First-principles data

| crystal | case | theory | ionization potential [eV] | experiment |
|---|---|---|---|---|
| rock-salt aluminum nitride | (110) slab, film thickness 10.1 Å | GGA-PBE | 4.56 | AlN (P63mc): ionisation energy = 9.5 eV (air-exposed epitaxial film, unchanged after sputter and anneal, synchrotron ARUPS) |